At the DFT-HSE06 level, TaPtCuZn in F-43m shows a calculated band gap of 0.00 eV. According to AM05, V substituting for Sn in Cu2HgSnS4 in I-42m (1 in 4) (remark: doubtful: it includes the strain energy of another functional's geometry) has a substitution energy of -0.75 eV. At the DFT-HSE06 level, a (100) slab of TlHfS2Cl in P21/m (16.0 Å film) shows an ionization energy of 6.25 eV. According to DFT-r2SCAN, Cs5Hg19 in I4/m has a density of states within about 0.4 eV of the Fermi level of 0.423 states/eV per atom. According to DFT-r2SCAN, PbCO3 in R32 (remark: doubtful) has a mean electron effective mass of 0.88 m_e. According to optB88-vdW, SnGeIn4Te8 in C2/m (remark: doubtful: it includes the strain energy of another functional's geometry) has a formation energy of -0.23 eV/atom. According to DFT-PBEsol, In3GaTe4 in Pmmm has a density of states within about 0.4 eV of the Fermi level of 0.402 states/eV per atom. According to r2SCAN+SOC, a (100) slab of TiRhPtZn in I-4m2 (10.0 Å film) has a work function of 4.60 eV.